r2SCAN+rVV10 gives amorphous Si94Ca6 oxynitride with 52% N (remark: a learned potential made the glass) a harmonic heat capacity at 100 K of 0.200 J g⁻¹ K⁻¹, a harmonic heat capacity at 150 K of 0.351 J g⁻¹ K⁻¹, a harmonic heat capacity at 200 K of 0.487 J g⁻¹ K⁻¹, a harmonic heat capacity at 250 K of 0.604 J g⁻¹ K⁻¹, a harmonic heat capacity at 300 K of 0.703 J g⁻¹ K⁻¹ and a harmonic heat capacity at 400 K of 0.852 J g⁻¹ K⁻¹. r2SCAN+rVV10 predicts that amorphous In65Ga35 oxide (remark: a learned potential made the glass) has a harmonic heat capacity at 500 K of 0.458 J g⁻¹ K⁻¹ and a harmonic heat capacity at 600 K of 0.472 J g⁻¹ K⁻¹. r2SCAN+rVV10 gives Ta20.1Hf9.9O70 glass (remark: a learned potential made the glass) a harmonic heat capacity at 100 K of 0.123 J g⁻¹ K⁻¹, a harmonic heat capacity at 150 K of 0.180 J g⁻¹ K⁻¹, a harmonic heat capacity at 200 K of 0.225 J g⁻¹ K⁻¹, a harmonic heat capacity at 250 K of 0.258 J g⁻¹ K⁻¹, a harmonic heat capacity at 300 K of 0.284 J g⁻¹ K⁻¹ and a harmonic heat capacity at 400 K of 0.317 J g⁻¹ K⁻¹. r2SCAN+rVV10 gives GeAsTe glass (atomic ratio Ge:As:Te = 11:16:73) (remark: a learned potential made the glass) a harmonic heat capacity at 500 K of 0.218 J g⁻¹ K⁻¹ and a harmonic heat capacity at 600 K of 0.219 J g⁻¹ K⁻¹. r2SCAN+rVV10 predicts that Sn18.7Si9.4Zn7.9O64 glass (remark: a learned potential made the glass) has a harmonic heat capacity at 100 K of 0.185 J g⁻¹ K⁻¹, a harmonic heat capacity at 150 K of 0.275 J g⁻¹ K⁻¹, a harmonic heat capacity at 200 K of 0.345 J g⁻¹ K⁻¹, a harmonic heat capacity at 250 K of 0.400 J g⁻¹ K⁻¹, a harmonic heat capacity at 300 K of 0.443 J g⁻¹ K⁻¹ and a harmonic heat capacity at 400 K of 0.500 J g⁻¹ K⁻¹. r2SCAN+rVV10 predicts that In37.1Zn3.7O59.3 glass (remark: a learned potential made the glass) has a harmonic heat capacity at 100 K of 0.167 J g⁻¹ K⁻¹, a harmonic heat capacity at 150 K of 0.242 J g⁻¹ K⁻¹, a harmonic heat capacity at 200 K of 0.298 J g⁻¹ K⁻¹, a harmonic heat capacity at 250 K of 0.338 J g⁻¹ K⁻¹, a harmonic heat capacity at 300 K of 0.367 J g⁻¹ K⁻¹ and a harmonic heat capacity at 400 K of 0.401 J g⁻¹ K⁻¹. r2SCAN+rVV10 gives Sn11Al9.5In9.1Ga8.3O62.2 glass (remark: a learned potential made the glass) a harmonic heat capacity at 500 K of 0.525 J g⁻¹ K⁻¹ and a harmonic heat capacity at 600 K of 0.545 J g⁻¹ K⁻¹. r2SCAN+rVV10 gives Al25.6Si12O62.4 glass (remark: a learned potential made the glass) a harmonic heat capacity at 100 K of 0.238 J g⁻¹ K⁻¹, a harmonic heat capacity at 150 K of 0.404 J g⁻¹ K⁻¹, a harmonic heat capacity at 200 K of 0.549 J g⁻¹ K⁻¹, a harmonic heat capacity at 250 K of 0.670 J g⁻¹ K⁻¹, a harmonic heat capacity at 300 K of 0.768 J g⁻¹ K⁻¹ and a harmonic heat capacity at 400 K of 0.909 J g⁻¹ K⁻¹. r2SCAN+rVV10 predicts that amorphous Si at 2.332 g/cm³ (remark: a learned potential made the glass) has a harmonic heat capacity at 100 K of 0.293 J g⁻¹ K⁻¹, a harmonic heat capacity at 150 K of 0.457 J g⁻¹ K⁻¹, a harmonic heat capacity at 200 K of 0.579 J g⁻¹ K⁻¹, a harmonic heat capacity at 250 K of 0.663 J g⁻¹ K⁻¹, a harmonic heat capacity at 300 K of 0.719 J g⁻¹ K⁻¹ and a harmonic heat capacity at 400 K of 0.784 J g⁻¹ K⁻¹. DFT-r2SCAN gives amorphous Co70B18Fe12 (remark: a learned potential made the glass) a harmonic heat capacity at 500 K of 0.473 J g⁻¹ K⁻¹ and a harmonic heat capacity at 600 K of 0.481 J g⁻¹ K⁻¹. r2SCAN+rVV10 predicts that Ta13.8Ti9.4Si6.6La1.6O68.7 glass (remark: a learned potential made the glass) has a harmonic heat capacity at 100 K of 0.160 J g⁻¹ K⁻¹, a harmonic heat capacity at 150 K of 0.242 J g⁻¹ K⁻¹, a harmonic heat capacity at 200 K of 0.307 J g⁻¹ K⁻¹, a harmonic heat capacity at 250 K of 0.357 J g⁻¹ K⁻¹, a harmonic heat capacity at 300 K of 0.396 J g⁻¹ K⁻¹ and a harmonic heat capacity at 400 K of 0.450 J g⁻¹ K⁻¹. r2SCAN+rVV10 predicts that GaSe glass (atomic ratio Ga:Se = 9:91) (remark: a learned potential made the glass) has a harmonic heat capacity at 500 K of 0.314 J g⁻¹ K⁻¹ and a harmonic heat capacity at 600 K of 0.315 J g⁻¹ K⁻¹. r2SCAN+rVV10 predicts that AsTeSe glass (atomic ratio As:Te:Se = 35:60:5) (remark: a learned potential made the glass) has a harmonic heat capacity at 500 K of 0.231 J g⁻¹ K⁻¹ and a harmonic heat capacity at 600 K of 0.232 J g⁻¹ K⁻¹. r2SCAN+rVV10 gives SiC6.143 glass (2.737 g/cc) (remark: a learned potential made the glass) a harmonic heat capacity at 100 K of 0.138 J g⁻¹ K⁻¹, a harmonic heat capacity at 150 K of 0.288 J g⁻¹ K⁻¹, a harmonic heat capacity at 200 K of 0.446 J g⁻¹ K⁻¹, a harmonic heat capacity at 250 K of 0.597 J g⁻¹ K⁻¹, a harmonic heat capacity at 300 K of 0.736 J g⁻¹ K⁻¹ and a harmonic heat capacity at 400 K of 0.967 J g⁻¹ K⁻¹. r2SCAN+rVV10 gives GeSbTeSe glass (atomic ratio Ge:Sb:Te:Se = 50:5:18:27) (remark: a learned potential made the glass) a harmonic heat capacity at 100 K of 0.209 J g⁻¹ K⁻¹, a harmonic heat capacity at 150 K of 0.245 J g⁻¹ K⁻¹, a harmonic heat capacity at 200 K of 0.262 J g⁻¹ K⁻¹, a harmonic heat capacity at 250 K of 0.271 J g⁻¹ K⁻¹, a harmonic heat capacity at 300 K of 0.276 J g⁻¹ K⁻¹ and a harmonic heat capacity at 400 K of 0.281 J g⁻¹ K⁻¹. r2SCAN+rVV10 predicts that Hf21.2Nb10.4O68.4 glass (remark: a learned potential made the glass) has a harmonic heat capacity at 500 K of 0.379 J g⁻¹ K⁻¹ and a harmonic heat capacity at 600 K of 0.392 J g⁻¹ K⁻¹. DFT-r2SCAN gives glassy CoB (atomic ratio Co:B = 74:26) (remark: a learned potential made the glass) a harmonic heat capacity at 500 K of 0.501 J g⁻¹ K⁻¹ and a harmonic heat capacity at 600 K of 0.512 J g⁻¹ K⁻¹. r2SCAN+rVV10 gives Ta27.3Hf1.4O71.2 glass (remark: a learned potential made the glass) a harmonic heat capacity at 100 K of 0.125 J g⁻¹ K⁻¹, a harmonic heat capacity at 150 K of 0.184 J g⁻¹ K⁻¹, a harmonic heat capacity at 200 K of 0.229 J g⁻¹ K⁻¹, a harmonic heat capacity at 250 K of 0.264 J g⁻¹ K⁻¹, a harmonic heat capacity at 300 K of 0.290 J g⁻¹ K⁻¹ and a harmonic heat capacity at 400 K of 0.325 J g⁻¹ K⁻¹. DFT-r2SCAN predicts that amorphous Mo60Y24Ti16 (remark: a learned potential made the glass) has a harmonic heat capacity at 500 K of 0.283 J g⁻¹ K⁻¹ and a harmonic heat capacity at 600 K of 0.285 J g⁻¹ K⁻¹. DFT-r2SCAN predicts that glassy FeCoNb (atomic ratio Fe:Co:Nb = 53:36:11) (remark: a learned potential made the glass; some cells are partly ordered) has a harmonic heat capacity at 500 K of 0.397 J g⁻¹ K⁻¹ and a harmonic heat capacity at 600 K of 0.400 J g⁻¹ K⁻¹. r2SCAN+rVV10 predicts that SiAsTeSe glass (atomic ratio Si:As:Te:Se = 23:11:8:58) (remark: a learned potential made the glass) has a harmonic heat capacity at 500 K of 0.340 J g⁻¹ K⁻¹ and a harmonic heat capacity at 600 K of 0.344 J g⁻¹ K⁻¹. r2SCAN+rVV10 gives Sn24In8.6Zn3.2O64.2 glass (remark: a learned potential made the glass) a harmonic heat capacity at 500 K of 0.441 J g⁻¹ K⁻¹ and a harmonic heat capacity at 600 K of 0.455 J g⁻¹ K⁻¹. r2SCAN+rVV10 gives amorphous Ti54Nb26Bi20 oxide (remark: a learned potential made the glass) a harmonic heat capacity at 500 K of 0.540 J g⁻¹ K⁻¹ and a harmonic heat capacity at 600 K of 0.559 J g⁻¹ K⁻¹. r2SCAN+rVV10 predicts that glassy Ti₀.₃₇Si₀.₃₃Nb₀.₃O₂.₁₅ (remark: a learned potential made the glass) has a harmonic heat capacity at 500 K of 0.746 J g⁻¹ K⁻¹ and a harmonic heat capacity at 600 K of 0.781 J g⁻¹ K⁻¹.